Calculated properties

Formula	Symmetry	Functional	Hyperbolic window width [eV]	Mean ε2 over 800–2500 nm (interband only, no Drude term)
Pd3In2P	Cmcm	r²SCAN	0.00	30
Zr$_5$Si$_2$Se$_2$	Cmce, No. 64	r²SCAN	0.00	43
Ba4Pt2Br	R-3m	r²SCAN+rVV10	0.22	15
Cu2AuZnAl	P21/m	r²SCAN	0.00	40
ZrHfAs$_2$	P6$_3$mc, No. 186	r²SCAN	0.00	36
SrBi2Cu2O4Te2	I4/mmm	r²SCAN+rVV10	0.23	10
In5Ga3	Cmmm	r²SCAN	0.00	79
ZnNi$_8$P$_2$	P$\bar{1}$, No. 2	r²SCAN	0.00	46